Simulation summary

optB88-vdW predicts that a neutral Al vacancy (site 4 of 5) in Sr2GaAl7 in P-4m2 (40-atom cell) has a DOS within ~0.4 eV of E_F of 0.302 states/eV per atom. r2SCAN+rVV10 predicts that a Ga_Ge center (site 4 of 4) in ordered GeS0.25Se0.75 in P2_1 (site fraction 1/16) has an a-axis lattice constant of 7.440 Å, a length of lattice vector b of 4.561 Å, a c lattice constant of 11.40 Å, an avg. dopant–NN distance (3 neighbors) of 2.569 Å and a relative change in volume per atom of -0.904 %. DFT (PBEsol) predicts that a slab model of the (110) surface of ScZr4N5 (thickness ≈ 10 Å, indexed as {210} in the underlying cubic cell) has a DOS within ~0.2 eV of E_F of 0.347 states/eV per atom. Experimentally, undoped SiO2 (phase not stated) has a band gap of 9.0 eV (300 K). TASK gives Nb substituting for Si in alpha-cristobalite SiO2 in P41212 (25% Nb) (remark: doubtful: the cells may differ in a second way, such as a distortion that only some of them made, so their differences needn't come from the stated change) a calculated largest energy gap near the Fermi level of 3.289 eV and a calculated E_gap (HOMO-LUMO) of 2.247 eV.